First-principles data

Br₂Cd (space group R3̄m) by HSE12s (remark: doubtful) -> hole effective mass m_h* harmonically averaged over directions 1.215 m₀
AlBaGaO₇Sb₂ (space group R3) by LDA -> hole effective mass m_h* harmonically averaged over directions 1.614 m₀
Pb₄SSnTe₄ (space group Cm) by vdW-DF3-opt2 (remark: doubtful) -> hole effective mass m_h* harmonically averaged over directions 0.091 m₀
CaP₄Sr₂ (space group Fdd2) by r²SCAN -> hole effective mass m_h* harmonically averaged over directions 1.433 m₀
Ca₂Cl₃Cs₂FH₂ (space group Fmmm) by MS0 -> hole effective mass m_h* harmonically averaged over directions 1.171 m₀
As₂Ba₄S (space group Fd3̄m) by HSE -> hole effective mass m_h* harmonically averaged over directions 1.545 m₀
Al2InSi3C3N3 (space group P31m) by HSE -> hole effective mass m_h* harmonically averaged over directions 0.691 m₀, energy relative to the composition-weighted average of AlSiCN and InSiCN in their P3m1 forms -15.72 meV/atom
AlAsGa₂Se₃ (space group Cm) by r²SCAN -> hole effective mass m_h* harmonically averaged over directions 0.748 m₀
S₆Sn₅ (space group C2/m) by BEEF-vdW -> hole effective mass m_h* harmonically averaged over directions 0.477 m₀
Br₄MgPb (space group P2/m) by r2SCAN+D3(BJ) -> hole effective mass m_h* harmonically averaged over directions 0.867 m₀
NbTeI3 (space group P2/c) by r2SCAN+D3(BJ) -> hole effective mass m_h* harmonically averaged over directions 1.129 m₀
Mo5S3Se7 (space group Cm) by MS0 -> hole effective mass m_h* harmonically averaged over directions 0.886 m₀
K₃NbO₂Se₂ (space group Fmm2) by r²SCAN -> hole effective mass m_h* harmonically averaged over directions 1.704 m₀, Voigt–Reuss–Hill shear modulus 8.63 GPa, VRH-averaged elastic modulus E 21.81 GPa, Hill-averaged Poisson ratio 0.264, longitudinal sound velocity v_l (polycrystalline) 3.099 km/s, transverse elastic wave velocity in the polycrystal 1.756 km/s
CaS₅Sr₄ (space group I4/mmm) by GGA-PBEsol -> hole effective mass m_h* harmonically averaged over directions 0.500 m₀, Voigt–Reuss–Hill shear modulus 35.59 GPa, VRH-averaged elastic modulus E 87.68 GPa, stiffness matrix element C11 99.13 GPa, stiffness matrix element C12 44.94 GPa
H₄Hf₄I₄Se₃Te (space group R3m) by SCAN+rVV10 -> hole effective mass m_h* harmonically averaged over directions 0.698 m₀
Cd₄Te₅Zn (space group I4̄) by LDA -> hole effective mass m_h* harmonically averaged over directions 0.122 m₀